Crystal & Space group & System & Method & Calculated minimum vertical band gap [eV] & expt. \\
\hline
thortveitite-type indium digermanate & - & -1.5% biaxial strain in the (001) plane & HSE06@PBE & 3.874 & unstrained In2Ge2O7 (C2/m): band gap = 4.43 eV \\
Ba$_{2}$InSbSe$_{5}$ & Cmc2$_{1}$ & - & HSE06@PBE & 1.951 & - \\